optB86b-vdW on r²SCAN geometries run on TaN in P-6m2, dissolved Sc, rich limits set by the pure elements or spontaneous vacancies, ignoring other compounds (remark: the same calculation in r2SCAN missed its lab check) finished: Ta-rich equilibrium activation enthalpy of diffusion via V_Ta, with its most stable site as the zero of energy = 6.93 eV, Q (V_Ta mechanism, equilibrium, N-rich, from the most stable site) = 4.27 eV
optB86b-vdW on r²SCAN geometries run on TaSi2 in P6222, dissolved Pd, rich limits set by the pure elements or spontaneous vacancies, ignoring other compounds (remark: the same calculation in r2SCAN missed its lab check; this route is in doubt) finished: Ta-rich equilibrium activation enthalpy of diffusion via V_Ta, with its most stable site as the zero of energy = 10.05 eV, Q (V_Ta mechanism, equilibrium, Si-rich, from the most stable site) = 6.76 eV
RPBE on r²SCAN geometries run on TaC in Fm-3m, Ca in solid solution, rich limits from the elemental reference phases or the onset of spontaneous vacancy formation, neglecting secondary compound phases (remark: the same calculation in r2SCAN missed its lab check; this route is in doubt) finished: Ta-rich equilibrium activation enthalpy of diffusion via V_Ta, with its most stable site as the zero of energy = 7.86 eV, Q (V_Ta mechanism, equilibrium, C-rich, from the most stable site) = 7.44 eV